Computed values

Cd3 Hg1 S4 (P4̄m2)
functional: PET-OMAD-S (machine-learned potential)
volume: 24.9 Å³/atom

Zr3Cd (Pm-3m)
functional: PBEsol+SOC
volume: 21.2 Å³/atom